Simulation summary

crystal, symmetry, system, method, remark, result
rhombohedral IGZO (ZnInGaO4), R3m, "B substituting for Zn, ordered approximant, net defect charge +1 e", r2SCAN + T-matrix, "not checked against measurements; the defect's scattering is probably a little low; a weak resonance can come from the cell's size; the real, disordered material conducts heat much less well", phonon frequency at the scattering resonance 2.2 THz
α-SnO, P4/nmm, "Ag on Sn's site, in the growth that favours it most, with chemical potentials relative to the elements of 0 eV for Ag and 0 eV for Sn", r2SCAN+rVV10 with HSE06 band edges, an unsure finite-size correction; not converged with the cell's size; not checked against measurements, formation energy in the -1 charge state with the Fermi level at the valence band maximum 1.69 eV; E_form (EF at midgap) 1.55 eV
shorted MIM capacitor with a wurtzite Al0.67Sc0.33N(0001) dielectric and Al(111) electrodes, -, "8 cation planes thick, ordered alloy with zigzag chains of the rarer cation, fcc Al strained to fit the film, abrupt single-domain model, with 1/3 N removed and 1/3 O added for each outermost cation at its top interface, polarized away from the top interface", RPBE on r2SCAN+rVV10 geometries, not checked against measurements; an electrode reconstructed in the reference capacitor, top-interface n-type SBH change from its stoichiometric value -0.11 eV
non-crystalline In–Ga–Zn oxide with [In]:[Ga]:[Zn] = 5:1:3, -, "Zn atom (bonded to 4 O; 2.47 Å from the defect) at an O vacancy holding one H (charge +1; as H on metal; the missing O was bonded to 2 In and 2 Zn; nearest metals Zn at 1.7 Å, In at 2.5 Å, In at 2.7 Å, Zn at 2.8 Å and Ga at 3.1 Å)", LAK on r2SCAN geometries, such values missed their lab check; a learned potential made the glass; includes a lasting rearrangement of the glass, C_Q (e²qQ/h) of ⁶⁷Zn 24.4 MHz
a single Cu adatom on Cu(111) with Sn in a quarter of its top layer, -, -, transition-state theory on RPBE with r2SCAN+rVV10's prefactor, not checked against measurements; the added element's arrangement is assumed, per-path rate constant for hopping in the lowest-barrier direction at 25 °C 5.6e+06 s⁻¹; per-path rate constant for hopping in the lowest-barrier direction at 100 °C 7.8e+07 s⁻¹; per-path rate constant for hopping in the lowest-barrier direction at 250 °C 1.6e+09 s⁻¹; per-path rate constant for hopping in the lowest-barrier direction at 400 °C 8.4e+09 s⁻¹
H2SO4-mediated Si–O bond hydrolysis in Si(OSiH3)(OH)2–OSiH3 (SiO2 cluster model) in water, -, "3 extra explicit H2O, [preassociated etchant] = 1 M, associative mechanism", LC-ωPBE-D3(BJ)/SMD//B3LYP-D4, this method missed its lab check, Δ‡G at 25 °C (greatest increase from the reactants or any preceding local minimum) 72.4 kJ mol⁻¹; lg(k/s⁻¹) per bond from Eyring theory at 25 °C and c(preassociated etchant) = 1 mol/L 0.1
"Cl–Xe pair (neutral atoms, isolated)", -, "ΔE = E_pair − ΣE_atom, lowest electronic state identified", scalar-relativistic CCSD(T), not checked against measurements, interaction potential at an internuclear distance of 0.9 Å 256.7 eV; interaction potential at an internuclear distance of 1 Å 177.2 eV; interaction potential at an internuclear distance of 1.1 Å 123.4 eV; interaction potential at an internuclear distance of 1.2 Å 85.25 eV; interaction potential at an internuclear distance of 1.3 Å 58.19 eV; interaction potential at an internuclear distance of 1.4 Å 39.71 eV
orthorhombic rhodium monosilicide (RhSi), Pnma, "H at a vacancy trap on the Rh sublattice, H adjacent to 1 Rh and 1 Si", PBEsol on rescaled r2SCAN geometries, not checked against measurements, "vacancy trapping energy of interstitial hydrogen neglecting zero-point energy (positive when trapping is favorable) 0.38 eV; H–vacancy binding energy (relative to interstitial H, positive for attraction, with r2SCAN ZPE correction) 0.34 eV"
SiC, P63mc, "As on Si's site at the triple Shockley stacking fault (5,3) on (0001), 4H polytype, Zhdanov numbers counted towards the Si face, charge +1", HSE06 on r2SCAN geometries (VASP), not checked against measurements; uncertain by about 0.01 eV from the potential step across the fault, energy change on moving the guest from a bulk cubic site on its lower-energy side of the polar fault to the site nearest the fault plane (negative if bound) 0.155 eV; energy change on moving the guest from a bulk cubic site on its lower-energy side of the polar fault to the lowest-energy site near the fault (negative if bound) 0.085 eV
amorphous In-Ga-Zn oxide (In:Ga:Zn = 1:3:6), -, "O atom (neighbours Ga at 1.89 Å (which has 5 O), Ga at 1.90 Å (3 O), In at 2.16 Å (6 O), Zn at 2.32 Å (5 O); 3.0 Å from the defect) at an O vacancy holding one H (charge 0; as H on metal; the missing O was bonded to 1 Ga and 2 Zn; nearest metals Ga at 1.7 Å, Zn at 1.8 Å, Zn at 2.2 Å, Zn at 2.6 Å and Ga at 3.2 Å)", LAK on r2SCAN geometries, a learned potential made the glass; this form is never the stable one in HSE06, s-channel spin population in the atom's projector augmented-wave sphere 0.004 electrons; p component of the local spin magnetization in the PAW sphere 0.034 electrons
"Al2O3 (amorphous, 7.2 surface OH per nm²)", -, "F atom (bonded to C, and to Al of the surface) of intact adsorbed CH3F, areal coverage of 0.90 per square nanometer", PBEsol ΔSCF on r2SCAN+rVV10 geometries, "its lab check passed, but had no case like this; one small patch, and a learned potential made the glass; the surface is metastable, as it has a lower form", "EB(F 1s) (adsorbate-free surface E_vac = 0, calibrated to one experimental line) 693.27 eV"
"Si(110), with one H on each top Si atom", -, "F atom (bonded to Si of the surface; one of 2 alike) of reacted F2 (split into 2 × F (on Si)), coverage 0.80 per nm²", r2SCAN ΔSCF on r2SCAN+rVV10 geometries, not checked against measurements; other products may be lower, F 1s CLS vs. F-bonded F in gas-phase F2 -6.16 eV; F 1s initial-state shift vs F bound to F in gaseous F2 -3.33 eV; F 1s binding-energy shift due to final-state effects (relative to F bonded to F in F2 gas) -2.83 eV
TiO2 (rutile), -, "50% of the full epitaxial strain for a RuO2 substrate applied to a (111) film, C2/m symmetry, ideal rutile axes ordered a ≤ b", GGA-PBEsol, the same calculation in PBEsol on the r2SCAN+rVV10 structure missed its lab check, high-frequency dielectric constant along a 7.26; ε∞ (E ∥ b) 7.26; high-frequency relative permittivity parallel to the c axis 8.67
Si(CH3)2(OH)* dissociation into Si(CH3)2* and OH* on W(110), -, -, harmonic transition-state theory on optB88-vdW//rev-vdW-DF2, the same calculation in rev-vdW-DF2 missed its lab check on barriers, log10 of the forward rate constant in s⁻¹ at 200 °C 6.4; log10 of the forward rate constant in s⁻¹ at 300 °C 7.6; log10 of the forward rate constant in s⁻¹ at 400 °C 8.5; log10 of the backward rate constant in site⁻¹ s⁻¹ at 300 °C and unit coverages 6.6
the aqueous cleavage of the Si-O bond of Si(OH)3-OH by H3PO4, -, "3 further explicit waters, etchant at 1 mol/L, associative path", ωB97M-V/SMD//B3LYP-D4, this method missed its lab check, "Δ‡G at 25 °C (greatest increase from the reactants or any preceding local minimum) 62.3 kJ mol⁻¹; decadic logarithm of the Eyring–Polanyi rate per bond in s⁻¹ at 25 °C with etchant at 1 mol dm⁻³ 1.9; log k2 (Eyring, per bond, k2 in M⁻¹ s⁻¹, 25 °C, infinite dilution) 1.9"
orthorhombic La2Sn5, Cmmm, "crystal structure from r2SCAN, cell edges a, c, b in order of increasing length", GGA-PBEsol, -, "specific Sharvin conductance, (111) plane 0.314 ×10¹⁵ S/m²"
Mo, Im-3m, "in shear on (110) along [1-11], other stresses relaxed", r²SCAN, -, interatomic distance of the Mo-Mo neighbours stretched most by the load at 0% strain in shear 2.729 Å; interatomic distance of the Mo-Mo neighbours stretched most by the load at 1.4% strain in shear 2.744 Å; interatomic distance of the Mo-Mo neighbours stretched most by the load at 3.5% strain in shear 2.767 Å; interatomic distance of the Mo-Mo neighbours stretched most by the load at 7% strain in shear 2.811 Å; interatomic distance of the Mo-Mo neighbours stretched most by the load at 10.5% strain in shear 2.859 Å; interatomic distance of the Mo-Mo neighbours stretched most by the load at 14% strain in shear 2.910 Å
the aqueous equilibrium [B(OH)4]⁻ + C4H6O6 ⇌ [B(C4H4O6)(OH)2]⁻ + 2 H2O, -, "ligand, in any protonation state: L-tartrate", PBE0-D3(BJ)/SMD//B3LYP-D4 with no outer waters, "not checked against measurements, and ωB97M-V/SMD's mean absolute error on binding constants is 8.1 log units", log_10 K (25 °C) 11.3
"Cd–Ba pair (neutral atoms, isolated)", -, "lowest state found, positive when the dipole vector (− to +) points toward Ba", scalar-relativistic r2SCAN, -, dipole moment at a separation of 0.35 Å 5.70 D; dipole moment at a separation of 0.4 Å 5.09 D; dipole moment at a separation of 0.45 Å 1.86 D; dipole moment at a separation of 0.5 Å 1.30 D; dipole moment at a separation of 0.6 Å -1.10 D; dipole moment at a separation of 0.7 Å 2.63 D
Y-substituted wurtzite Al0.67Sc0.33N (8.33% cation-site substitution), -, "(0001) growth plane, -3% biaxial strain, disorder represented by a single quasi-random Al28Sc16Y4N48 supercell", r2SCAN+rVV10, not checked against measurements, basal-plane static dielectric constant at fixed strain 9.98; ε33^S (static) 12.37
gas-phase fragmentation reaction [CF3CF2CH3]⁺ → [CH3]⁺ + C2F5, -, "parent molecule: 1,1,1,2,2-pentafluoropropane", ωB97M-V//ωB97X-D3(BJ), not checked against measurements, dissociation energy at 0 K 2.61 eV
"Sb–Cs pair (neutral atoms, isolated)", -, "lowest electronic state found, classical scattering, repulsive part of the potential, Sb projectile on a stationary Cs target, lab-frame energy", scalar-relativistic r2SCAN, not checked against measurements, nuclear stopping cross section at 192 eV 601 eV Å²; nuclear stopping cross section at 575 eV 1120 eV Å²; nuclear stopping cross section at 1916 eV 2070 eV Å²; nuclear stopping cross section at 5748 eV 3280 eV Å²
a-HfO2 with an OH site density of 6.7 sites/nm², -, "reaction O-H* + APTES → O-Si(OEt)2(C3H8N)* + EtOH (APTES = (3-aminopropyl)triethoxysilane), A = 1.19 nm², P = 10 Pa", transition-state theory on r2SCAN+rVV10, not checked against measurements; one patch of a glass that a learned potential made; with estimated vibrations, "Arrhenius-form activation energy for release of the gaseous product from the surface at 250 °C 0.61 eV; base-10 logarithm of the Arrhenius A factor for release of the gaseous product from the surface, in s⁻¹, at 250 °C 16.3; log10 of the first-order rate constant for desorption of the gaseous product in s⁻¹ at 250 °C 10.4"
F⁺ elimination from YF3⁺ in vacuum to yield YF2, -, -, ωB97M-V//ωB97X-D3(BJ), not checked against measurements, dissociation energy at 0 K 11.83 eV
amorphous Si3N4 with 4.3 NH2 and 4.3 NH per nm², -, "reaction [C5H9O2]* + HfCp(NMe2)3 → NMe2* + [C5H9O2]Hf(C5H5)(NMe2)2 (HfCp(NMe2)3 = (cyclopentadienyl)tris(dimethylamido)hafnium) at a full inhibitor layer of pivalic acid (bound by tBuCOOH + NH2* → C5H9O2* + NH3; 3.4 per nm²), less one molecule per cell,, 1.16 nm² cell, gas at 10 Pa", transition-state theory on optB88-vdW//r2SCAN+rVV10, "not checked against measurements; from a constrained structure, not a true saddle; its edge-sharing tetrahedra may be unusually reactive; one patch of a glass that a learned potential made; the slab has a lower form; with estimated vibrations", "log k (base 10, k in s⁻¹) for the surface reaction from the adsorbed state at 250 °C -32.7"
"OH-terminated SiO2(101) (α-cristobalite, single silanols, 4.9 OH nm⁻²)", -, "etch step (*O)3SiH + HF(g) → (*O)3SiF + H2(g) (HF replacing H), simulation cell of 1.63 nm²", r2SCAN+rVV10, -, ZPE correction to the activation energy from the adsorbed state -0.09 eV; change in zero-point energy from the separated reactants to the transition state -0.01 eV; ΔE_ZPE of adsorption into the pre-reaction state 0.08 eV; zero-point correction ΔE_ZPE to the energy of reaction from isolated reactants to isolated products -0.14 eV
layered Ruddlesden-Popper perovskite Ca4Hf3O10, -, "stress-free, space group P21/c, the ideal Ruddlesden-Popper cell's axes a ≤ b, single domain at 0 K and fixed strain", GGA-PBEsol, not checked against measurements; the Ruddlesden-Popper cell can't hold tilts that may lower it, differential permittivity along b averaged over fields from −1 to +1 MV/cm 23.6; induced dipole moment per unit volume along b in a 1 MV/cm field 2.00 μC cm⁻²; energy storage density at 1 MV/cm along b 1.00 J/cm³
gas-phase reaction Si(CH3)3(OCH3) + B(OH)(OSiH3)2 → Si(CH3)3(OB(OSiH3)2) + CH3OH, -, second reactant: a molecular model of boron's hydroxyl; surface modeled: silica, transition-state theory with Eckart tunneling on r2SCAN-D4//ωB97X-D3(BJ), not checked against measurements, log10 of the bimolecular rate constant in cm³/(molecule·s) at 100 °C (high-pressure limit) -31.1; log10 of the bimolecular rate constant in cm³/(molecule·s) at 200 °C (high-pressure limit) -28.0; log10 of the bimolecular rate constant in cm³/(molecule·s) at 300 °C (high-pressure limit) -26.0; log10 of the bimolecular rate constant in cm³/(molecule·s) at 400 °C (high-pressure limit) -24.6
non-crystalline In–Ga–Zn oxide with [In]:[Ga]:[Zn] = 2:3:1, -, "O atom (bonded to 3 Ga; 3.65 Å from the defect) at interstitial H (charge +1; as a hydroxyl; nearest metals Ga at 2.6 Å, Zn at 2.6 Å, Ga at 2.6 Å, Ga at 2.9 Å and Ga at 3.3 Å)", LAK on r2SCAN geometries, such values missed their lab check; a learned potential made the glass, C_Q (e²qQ/h) of ¹⁷O 5.52 MHz
Ta(NH)I5* + H* → Ta(NH)I4* + HI* on the N-terminated ε-TaN(10-11) surface, -, -, RPBE//rev-vdW-DF2, "a pose with a barely broken bond is lower; the barrier may be far too high, as the path may not begin at the reactant's lowest pose; probably too high; only an estimate, as no saddle converged", ΔE‡ from the separately adsorbed reactants 1.54 eV
hydrogen interstitial (H_i) in a-In-Ga-Zn-O with In:Ga:Zn = 5:1:6, -, site average, HSE06 (relaxed in HSE06) + transition-state theory with r2SCAN prefactors, a learned potential made the glass; not checked against measurements, "log10(k/s⁻¹) for the lowest-barrier proton transfer between O atoms at 100 °C, q = +1 6.0; log10(k/s⁻¹) for the lowest-barrier proton transfer between O atoms at 250 °C, q = +1 8.0; log10(k/s⁻¹) for the lowest-barrier proton transfer between O atoms at 400 °C, q = +1 9.0"
the gas-phase dissociative electron attachment e⁻ + BMe2(NEtMe) → BMe(NEtMe) + CH3⁻, -, -, r2SCAN-D4//ωB97X-D3(BJ), not checked against measurements, thermochemical threshold at 0 K 4.10 eV